DFT results

Task: estimate the DFT (r2SCAN) result for Sc$_{2}$PBi(11$\bar{2}$0) (R3m) (3.7 Å film).
Answer: mean density of states in a window of roughly ±0.2 eV centred on E$_{F}$ 0.132 states/eV per atom

Task: estimate the DFT-PBEsol result for TaSi$_{2}$C$_{3}$ (Cmc2$_{1}$).
Answer: Debye temperature derived from elastic moduli 576.7 K

Q: What does vdW-DF2 give for a sheet of TaWS3Se (Pm) (1 layer)?
A: The ΔH$_{f}$ is -0.83 eV per atom.

Task: estimate the HSE12s result for TiPdP(001) (Pnma) (3.6 Å film).
Answer: E$_{vac}$ − E$_{F}$ 3.26 eV

Q: What does DFT (LDA) give for H$_{i}$[0] in V$_{6}$CrGe (Pm$\bar{3}$) (32-atom cell, from the pure elements) (remark: doubtful: it includes the strain energy of another functional's geometry)?
A: The formation energy is -0.70 eV.

Q: What does PBE0 give for Ga$_{In}$[0] (site 1 of 7) in In$_{7}$GaAs$_{5}$Sb$_{3}$ (R3m) (48-atom cell)?
A: The calculated max. energy gap near E$_{F}$ is 0.544 eV and the calculated HOMO-LUMO gap is 0.544 eV.

Q: What does rVV10 give for an isolated sheet of Mo$_{2}$SeTe$_{3}$ (P2/m) (1 layer)?
A: The harmonic average of the effective mass of holes over crystal directions is 0.743 mₑ.

Task: estimate the AK13 result for V$_{Al}$[0] in Al$_{2}$B$_{5}$N$_{7}$ (Cm) (70-atom cell).
Answer: calculated HOMO-LUMO gap 0.088 eV

Task: estimate the rVV10 result for WMoTe$_{4}$ (Cmm2).
Answer: ΔH$_{f}$ -0.07 eV per atom

Q: What does vdW-DF-cx give for Ti$_{3}$InN(010) (C2/m) (6.2 Å film)?
A: The mean density of states in a window of roughly ±0.2 eV centred on E$_{F}$ is 0.987 states/eV per atom.

Task: estimate the DFT (r2SCAN) result for V$_{Mg}$[0] in MgLaGa$_{2}$Al (I$\bar{4}$m2) (25-atom cell).
Answer: mean density of states in a window of roughly ±0.4 eV centred on E$_{F}$ 0.376 states/eV per atom

Q: What does hybrid DFT (HSE06) give for a neutral O vacancy (site 1 of 2) in Zr8CO3 (C2/m) (36-atom cell)?
A: The mean density of states in a window of roughly ±0.4 eV centred on E$_{F}$ is 0.428 states/eV per atom.

Task: estimate the DFT-PBEsol result for V$_{Ga}$[0] (next to 1 Ga, 2 S and 1 Te) in a sheet of Ga$_{2}$TeS (32-atom cell) (remark: doubtful).
Answer: total magnetization of the cell 0.318 μ_B and largest on-site spin moment 0.021 μ_B

Task: estimate the DFT (r2SCAN) result for Sn substituting for In in CsCl-type RhIn (Pm-3m) (1 in 16).
Answer: a-axis lattice constant 3.206 angstrom, mean dopant–neighbour distance over the 8 closest atoms 2.737 angstrom and volume change per atom 0.125 %

Q: What does DFT (r2SCAN) give for Co substituting for Cu in orthorhombic Cu2GeSe3 (Imm2) (10% Co)?
A: The mean density of states in a window of roughly ±0.4 eV centred on E$_{F}$ is 0.177 states/eV per atom, the DOS spin polarization near E$_{F}$ is -8.22 %, the total magnetization of the cell is 2.335 μ_B and the largest on-site spin moment is 2.156 μ_B.

Task: estimate the r²SCAN+SOC result for Zn$_{In}$ (next to 2 In and 10 Sr) in Sr$_{7}$In$_{3}$O$_{2}$ (P2/m) (1 in 6).
Answer: mean density of states in a window of roughly ±0.4 eV centred on E$_{F}$ 0.456 states/eV per atom